DFT results

ULa6O12 [R-3] / r2SCAN + SOC / spin splitting ΔE_VB 0.00 meV / valence-band spin-splitting constant 0.00 eV Å / spin splitting of the conduction band 0.00 meV / CB spin-splitting coefficient α 0.00 eV Å
NiTeO4 [P2/m] / r2SCAN+U+rVV10 / density of states effective mass of holes 8.1 m₀ / valence band effective density of states N_v at 300 K 5.8e+20 cm⁻³ / splitting between the top valence band and the next same-spin band 0.38 eV
CoTe2O5 [Pnma] / r2SCAN+U / occupation n_2p per O atom 5.1 / O 2p-band center vs. VBM (occupied states) -3.30 eV
NiCrP [Pnma] / r²SCAN / bulk modulus 172 GPa
PuY3K4Se8 [R-3m] / r2SCAN+rVV10 / electron effective mass in the ab plane 6.2 m₀
magnesium boron nitride [P4/mmm] / r²SCAN / bulk modulus 124 GPa
AlMg4La15 [P4/mmm] / r²SCAN / closest La–La contact distance 3.28 Å / nearest-neighbour bond length d(La–Al) 3.45 Å / nearest-neighbour bond length d(La–Mg) 3.49 Å
Fe8Hf3Ge [R3m] / r²SCAN / net magnetic moment μ 1.32 μB/atom
FeCaGe2O6 [P2_1/c] / r2SCAN+U / occupation n_2p per O atom 5.1 / O 2p-band center vs. VBM (occupied states) -4.42 eV
L11 CuNi [R-3m] / r²SCAN / average Bader volume of Ni 11.1 Å³ / average Bader volume of Cu 10.7 Å³
BiCa8As5 [I-4] / r2SCAN+rVV10 / nearest-neighbour bond length d(Ca–As) 2.93 Å / nearest-neighbour bond length d(Ca–Bi) 3.15 Å
CoTi5As2 [I4/mcm] / r²SCAN / PDOS(E_F) of titanium 3d orbitals per eV per atom of Ti 1.12 / PDOS(E_F) of cobalt 3d orbitals per eV per atom of Co 0.86 / PDOS(E_F) of arsenic 4s orbitals per eV per atom of As 0.010 / PDOS(E_F) of arsenic 4p orbitals per eV per atom of As 0.058